Computed values

r2SCAN+D4 predicts that As2Se (P-3m1, No. 164) has an incompressibility of 38 GPa. PBEsol predicts that V4GaC3 (P63/mmc, No. 194) has an incompressibility of 241 GPa. r2SCAN+rVV10 predicts that Y3SCl3 (R-3) has an incompressibility of 33 GPa. r2SCAN+rVV10 gives Y4ThN5 (I4/m, No. 87) an incompressibility of 175 GPa.